First-principles data

Task: estimate the DFT-r2SCAN result for HfBe<sub>5</sub> (P6/mmm).
Answer: resistivity times mean free path, ρλ (along c) 21.67 10⁻¹⁶ Ω m²

Task: estimate the DFT-PBEsol result for Au<sub>2</sub>Y<sub>3</sub>Si (P4/mmm) (keeping the Y<sub>3</sub>Au<sub>2</sub>Ga lattice).
Answer: resistivity times mean free path, ρλ (along c) 21.94 10⁻¹⁶ Ω m²

Q: What does DFT-PBEsol give for CuAu<sub>5</sub> (P-62m)?
A: The resistivity times mean free path, ρλ (along c) is 8.732 10⁻¹⁶ Ω m².

Task: estimate the DFT-r2SCAN result for Ga<sub>3</sub>CdSc<sub>2</sub> (P3m1).
Answer: resistivity times mean free path, ρλ (along c) 56.00 10⁻¹⁶ Ω m²